At the HSE12 level, Pt3Ti5 (Im-3m) (in the Ti5Rh3 lattice) shows a density of states within about 0.2 eV of the Fermi level of 0.492 states/eV per atom. At the HSE06 level, WS2 (tungsten(IV) sulfide) (R-3m) shows a density of states within about 0.2 eV of the Fermi level of 0.219 states/eV per atom and a mean Fermi velocity of 7.353 10⁵ m/s. At the PBEsol level, Cu4BaSb2 (Cmmm) shows a density of states within about 0.2 eV of the Fermi level of 0.378 states/eV per atom. At the LDA level, VTiC (P4/nmm) shows a density of states within about 0.2 eV of the Fermi level of 0.806 states/eV per atom. At the r²SCAN level, IrB (iridium monoboride) (Pnma) (remark: doubtful) shows a density of states within about 0.2 eV of the Fermi level of 0.122 states/eV per atom and an energy relative to the P4/nmm structure of -45.57 meV/atom. According to HSE06, Mo (Im-3m) (-0.8% biaxial strain in the (110) plane) has a density of states within about 0.2 eV of the Fermi level of 0.444 states/eV per atom and a mean Fermi velocity of 9.726 10⁵ m/s. According to HSE03, CdSn3Se4 (P4/mmm) has a density of states within about 0.2 eV of the Fermi level of 0.057 states/eV per atom, a shear modulus (Hill average) of 28.38 GPa, a Young's modulus (Hill average) of 72.24 GPa, an elastic constant C11 of 87.42 GPa, an elastic constant C12 of 49.25 GPa and an elastic constant C13 of 19.42 GPa. At the OFR2 level, V2Ni2PtPd (Pmm2) (-1.5% biaxial strain in the (100) plane, other dimensions held) shows a density of states within about 0.2 eV of the Fermi level of 0.806 states/eV per atom, an energy relative to the unstrained cell of 10.65 meV/atom and a mean in-plane stress, positive in tension of -9.123 GPa.